Compound & Symmetry & System & Functional & Remark & Highest Γ-point phonon frequency [cm-1] \\
\hline
Si3C & C2/m & -0.75% biaxial strain in the (001) plane & Tersoff (force field) & without LO-TO splitting & 1180 \\
Ni2AgZn & #123 & - & DFT-PBEsol & without LO-TO splitting & 256 \\